Simulation summary

Crystal  Space group  System  Theory  Remark  Result
RhZn$_2$Ga  P2$_1$/m  -  r2SCAN  -  minimum distance between any two atoms 2.424 Å
Cu$_2$CrSe$_4$  I$\bar{4}$2m  neutral Cr-on-Cu antisite defect, 35-atom cell  r2SCAN+rVV10  -  mean outward displacement of first-shell atoms from the defect site 0.034 Å; greatest distance moved by any host atom 0.118 Å
niobium(II) sulfide (NbS)  P3m1  Nb-site Co, 1 in 18  PBEsol  -  density of electronic states g(E) within roughly 0.4 eV on either side of the Fermi level 0.522 states/eV per atom
HfRuRhIn  F$\bar{4}$3m  In-site Ga, 1 in 8  optPBE-vdW  doubtful: it includes the strain energy of another functional's geometry  substitutional energy -0.56 eV
Ta3Mo  P4/nmm  neutral Mo vacancy, 32-atom cell  optB88-vdW  -  density of electronic states g(E) within roughly 0.4 eV on either side of the Fermi level 1.049 states/eV per atom
Ta$_4$Cu$_3$  P6/mmm  neutral Cu-on-Ta antisite defect (14-fold site), 28-atom cell, Cu-rich  PBEsol  -  ΔE$_f$ 0.89 eV
RhSi$_3$As$_2$  P1  -  HSE06  doubtful: the k-points may have missed a band edge, or a crossing of bands  theoretical largest gap near E$_F$ 1.054 eV; theoretical HOMO-LUMO energy gap ΔE$_{HL}$ 1.054 eV
Hf$_3$Zr$_2$S$_2$Se$_8$  Cm  -  MACE-MPA-0+D3(BJ) (machine-learned potential)  -  wavenumber of the lowest-lying optical phonon at the Brillouin zone centre (negative if imaginary) 37.31 1/cm
HfMn$_2$P$_2$  -  thin film exposing the (100) face, about 8 Å thick (on the ordered crystal's own axes), with Cr for the outermost Mn  PBEsol  -  ⟨d$_{NN}$⟩ 2.322 Å; separation of the outermost nuclei along the surface normal 5.902 Å; distance from a substituted site to the nearest host atom in the film 2.243 Å
Sc$_6$PtP$_2$Se$_3$  P$\bar{1}$  neutral Se vacancy (site 2 of 2), 36-atom cell  r2SCAN  -  mean outward displacement of first-shell atoms from the defect site 0.009 Å; greatest distance moved by any host atom 0.115 Å
KRuO$_3$  R$\bar{3}$m  -  r2SCAN  -  heat of formation -1.34 eV/atom
Pd$_4$In$_3$  R$\bar{3}$  -  HSEsol  -  density of electronic states g(E) within roughly 0.4 eV on either side of the Fermi level 0.288 states/eV per atom
Sr$_2$CaAu$_2$ (101) surface  P4/mbm  11.8 Å film  r2SCAN  doubtful: it includes the strain energy of another functional's geometry  surface energy σ 0.71 J/m²
SnSi$_5$Ge$_6$  P2  Ge-site P (next to 3 Si and 1 Sn), 1 in 12  r2SCAN  -  length of lattice vector a 5.659 Å; lattice parameter b 5.616 Å; length of lattice vector c 8.822 Å; mean dopant–neighbour distance over the 4 closest atoms 2.407 Å; volume change per atom -1.101 %
LiNbSO  C2/m  -  MACE-MPA-0+D3(BJ) (machine-learned potential)  -  bulk modulus B 115 GPa
NiSnBi  R-3m  (11-20) surface, 8.5 Å film  HSE06  -  electron work function 4.41 eV
InGa3P2As2  Pmm2  neutral As vacancy (next to 4 Ga), 32-atom cell  HSE06  doubtful  total spin magnetic moment of the cell 0.500 Bohr magnetons; highest spin magnetic moment among all atomic sites 0.082 Bohr magnetons
NiPtPd$_4$Tl$_2$  Cmmm  -  PBEsol+DMFT  -  long-time d-shell moment in the paramagnet (maximum over sites) 0.937 Bohr magnetons; instantaneous d-shell moment (maximum over sites) 1.059 Bohr magnetons
Au$_5$Zn$_4$Al  P4/mmm  -  WC  -  density of electronic states g(E) within roughly 0.2 eV on either side of the Fermi level 0.239 states/eV per atom
TaTi$_3$C$_4$  Cmmm  -  rMS-RPBEl  -  density of electronic states g(E) within roughly 0.4 eV on either side of the Fermi level 0.231 states/eV per atom
Zr$_2$In (001) surface  C2/m  20.7 Å film  PET-MAD-S 1.6 (machine-learned potential)  -  surface energy σ 1.57 J/m²
Fe$_{10}$Co$_{12}$AlIn  C2/m  -  r2SCAN  -  theoretical bandgap energy 0.00 eV
Y$_2$CoAl  P4/mmm  Al-site Si, 1 in 8  r2SCAN  -  density of electronic states g(E) within roughly 0.4 eV on either side of the Fermi level 0.457 states/eV per atom; spin polarization near the Fermi level 18.18 %; total spin magnetic moment of the cell 6.747 Bohr magnetons; highest spin magnetic moment among all atomic sites 1.583 Bohr magnetons
Mg$_2$SnZnO$_4$  Pm  Mg-site Li (site 2 of 2), 12.5% Li  HSE06  -  theoretical largest gap near E$_F$ 1.266 eV; theoretical HOMO-LUMO energy gap ΔE$_{HL}$ 0.000 eV
Y$_4$OsBr$_4$  C2/c  Os-site Co, 1 in 4  HSE06  -  substitutional energy 1.37 eV
HfScZr$_6$Sb$_4$P$_4$  Cm  -  PBEsol  -  density of electronic states g(E) within roughly 0.4 eV on either side of the Fermi level 0.402 states/eV per atom; excess enthalpy over a mechanical mixture of P3m1 HfZr$_3$Sb$_2$P$_2$ and P3m1 ScZr$_3$Sb$_2$P$_2$ -3.036 meV atom⁻¹
Ti$_3$Ni$_2$Si$_4$  C2/m  Ni-site Co, 1 in 8  r2SCAN  -  density of electronic states g(E) within roughly 0.4 eV on either side of the Fermi level 0.537 states/eV per atom
Cu$_2$Au$_3$Sn  P1  -  PBEsol  doubtful: the cells may differ in a second way, such as a distortion that only some of them made, so their differences needn't come from the stated change  reflectance at 589 nm 67.46 %; real refractive index (589 nm) 1.982; k at 589 nm 3.933; real refractive index (193 nm) 1.369; k at 193 nm 1.803
rubidium copper trichloride (RbCuCl$_3$)  I4/mmm  (100) facet, 13.6 Å film  LDA  -  ionisation energy 6.57 eV
Mg$_4$ZnGa  P4/mmm  -  r2SCAN  -  heat of formation -0.06 eV/atom
BaSrNCl  R3m  (11-20) surface, 3.9 Å film  r2SCAN  -  electron affinity χ 1.15 eV
CoTe2  C2/m  (100) surface, 9.6 Å film  MS-PBEl  doubtful: it includes the strain energy of another functional's geometry  surface energy σ 0.50 J/m²